DFT results

We ran DFT-r2SCAN on a neutral In interstitial in InGa3Al4N8 (P1) (32-atom cell) and found that its total spin magnetic moment of the cell is 1 μB and its highest spin magnetic moment among all atomic sites is 0.125 μB.